Calculated properties

HSE06 hybrid DFT predicts that O7 Sr1 Ti3 (P2<sub>1</sub>/m, #11) has a calculated energy gap of 4.23 eV.
HSE06 hybrid DFT gives ordered Mg<sub>0.125</sub>Cd<sub>0.875</sub>Te<sub>2</sub> (P-1, #2) a calculated energy gap of 1.13 eV.
r²SCAN+D4 predicts that vanadium dioxide (P4/nmm, #129) has a ρ of 4.50 g/cm³ and an E<sub>hull</sub> (compound itself excluded from the hull) of 128 meV/atom. As measured, VO2 (P21/c) has a density of 4.65 g/cm³ (specific gravity).
r²SCAN+rVV10 gives the (110) surface plane of Cl1 P1 S2 Sn4 (C2, #5) a surface energy of 0.38 J/m².
Boltzmann equation in r²SCAN predicts that Ca1 K1 Na1 S4 Si1 (P2<sub>1</sub>, #4) (temperature: 300) has an average lattice thermal conductivity at room temperature (r2SCAN) of 0.68 W/(m·K), a 300 K lattice thermal conductivity (LTC) in the lowest-κ direction from r2SCAN Boltzmann transport calculations of 0.49 W/(m·K), a max/min LTC anisotropy at room temperature (DFT-r2SCAN + BTE) of 1.74, a mean ratio of phonon line width to phonon frequency at room temperature (DFT-BTE, r2SCAN) of 5.30 % and a relative coherence contribution to the lattice thermal conductivity at room temperature (BTE, r2SCAN) of 50.84 %.
r²SCAN+rVV10 gives Cu1 In1 Mg1 Te3 (Cm, #8) a phononic thermal conductivity κ<sub>ph</sub> parallel to the crystallographic a axis at room temperature from the BTE at the r2SCAN level of 5.74 W/(m·K), a BTE-calculated b-direction phonon thermal conductivity κ<sub>ph</sub> at room temperature in r2SCAN of 7.20 W/(m·K), a lattice thermal conductivity κ<sub>L</sub> in the c direction at room temperature from the phonon BTE with the r2SCAN functional of 5.52 W/(m·K), a Λ<sub>50</sub> at room temperature (phonon BTE, r2SCAN) of 113.0 nm, an average LTC at room temperature excluding isotope scattering, from r2SCAN Boltzmann transport calculations of 6.29 W/(m·K) and a 4-phonon to total scattering rate ratio for heat-carrying modes (phonon BTE, r2SCAN, 300 K) of 18.9 %.
r2SCAN meta-GGA gives La2 Te3 Y1 (P-62m, #189) a max. atomic moment of 0.35 Bohr magnetons, a magnetisation μ<sub>0M</sub> of 0.16 T, a magnitude of the spin polarisation P at the Fermi energy of 5 % and an energy of the lowest non-ferromagnetic order relative to the ferromagnetic state of 17.2 meV per magnetic atom.
r2SCAN meta-GGA predicts that B6 Ti3 V1 (Amm2, #38) has a formation energy per atom of -1.03 eV per atom.
r2SCAN meta-GGA gives C9 Ca1 N18 Na12 Sr2 (P-3m1, #164) a formation energy per atom of -0.72 eV per atom.
r2SCAN meta-GGA gives AlBO3 (C2/m) a r2SCAN electronic dielectric constant of 3.08.
HSE06 hybrid DFT predicts that Ba2 Cu1 O3 (Immm, #71) has a MFP below which phonons contribute 50% of κ<sub>lat</sub> at room temperature (HSE06, BTE) of 22.6 nm and a fractional four-phonon scattering rate Γ<sub>4</sub>/Γ<sub>tot</sub> of heat-carrying phonons at room temperature from the HSE06 Boltzmann transport equation (BTE) of 5.7 %.
strained cells' stresses (r²SCAN+rVV10) gives Ir4 La1 Sb9 Sn3 (R3, #146) (temperature: 300, bands: hse06, carriers: electrons, doping: 19) a longitudinal elastic modulus (AMSET input) of 199 GPa.
r²SCAN+rVV10 gives Al2 Sr1 Te4 (I422, #97) (temperature: 300) a lattice thermal conductivity κ<sub>L</sub> in the c direction at room temperature from the phonon BTE with the r2SCAN functional of 2.95 W/(m·K).
r2SCAN meta-GGA predicts that Na2 Pd1 Sn1 (F-43m, #216) has a volume of 20.0 Å^3/atom.
r2SCAN meta-GGA predicts that N3 Sc1 Ti2 (P-3m1, #164) has a ρ of 5.05 g/cm³, an E<sub>hull</sub> (compound itself excluded from the hull) of 0 meV/atom, a cohesive energy of 6.65 eV per atom and a total DOS at the Fermi energy of 0.33 per eV per atom.
r²SCAN+rVV10 gives HgIn2Se4 (I-4) a G of 16 GPa and a Young's modulus (Y) of 41 GPa.